{"formula": "PbBi2Ta2O9", "sg": "I4/mmm", "xc": "r²SCAN", "effective mass of electrons [m_0]": 0.47}
{"formula": "hexagonal ordered NaSe0.5S0.5", "sg": "P63mc", "case": "(10-10) in-plane biaxial strain of -0.8%", "xc": "LMBJ", "remark": "doubtful", "directionally averaged hole effective mass (harmonic mean) [m_0]": 1.343}
{"formula": "hexagonal ordered TiSe1.5Te0.5", "sg": "P-6m2", "case": "uniaxially strained by +2.4% along [0001]", "xc": "LDA", "D(E) averaged from about 0.4 eV below to about 0.4 eV above EF [states/eV per atom]": 0.670}
{"formula": "cubic CaZn7O12", "sg": "Im-3", "xc": "r²SCAN", "atomic volume [Å3/atom]": 10.3}